Computed values

Calculations on HfNi2Al5 (I4/mmm) with r2SCAN yield a total magnetic moment per atom of 0.00 Bohr magnetons per atom.
With r2SCAN, we obtain for CuTi6N4 (Cmcm, #63) a total magnetic moment per atom of 0.00 Bohr magnetons per atom.
Calculations on PuAu3 (Cmcm, #63) with r2SCAN yield a total magnetic moment per atom of 0.00 Bohr magnetons per atom.
Calculations on arsenopyrite iron arsenic sulfide with r2SCANh yield a total magnetic moment per atom of 0.00 Bohr magnetons per atom.
Calculations on Sr2Ir2Ge (C2/c, #15) with r2SCAN yield a total magnetic moment per atom of 0.00 Bohr magnetons per atom.
Calculations on NaMo3Te3 (P63/m, #176) with r2SCAN yield a total magnetic moment per atom of 0.00 Bohr magnetons per atom.
With r2SCAN, we obtain for Mg2RuGa (P63/mmc, #194) a total magnetic moment per atom of 0.00 Bohr magnetons per atom.
Calculations on ZrNbO4 (C2/m, #12) with r2SCAN yield a total magnetic moment per atom of 0.00 Bohr magnetons per atom.